Simulation summary

methylated amorphous SiO2 (a model of SiOCH), with 2.8 Si-CH3 and 1.4 OH per nm², carrying the product of O-H* + Ru(dmbd)(CO)3 → O-Ru(CO)3(dmbd·H)*, reaction Ru(CO)3(dmbd·H)* + H2 → Ru(CO)2(dmbd·H)(H2)* + CO, supercell area of 1.45 nm² by r2SCAN+rVV10 (remark: not checked against measurements; one patch of a glass that a learned potential made; the ligand could probably leave far faster unaided; the saddle may be that of another motion; the slab may have a lower form) → energy barrier with respect to the adsorbed state 1.41 eV, energy of the transition state with respect to the separated reactants 1.34 eV
Si(100)-(2×1) slab fully F-capped at the dimers, one F per dimer atom, etch step (*Ge)2SiF2 + HF(g) → (*Ge)SiF3 + *GeH (HF breaking the Si-Ge back bond; once the site has reacted with 1 F2; Ge in place of two of the site's Si neighbours), cell area 1.18 nm² by ωB97M-V//r2SCAN+rVV10 (remark: r2SCAN+rVV10 missed its lab check on barriers) → reaction barrier with respect to the adsorbed reactant 1.56 eV, ETS − E_separated reactants 1.22 eV, activation barrier in the reverse direction 2.35 eV, overall barrier (largest rise from any state to a later one) 1.56 eV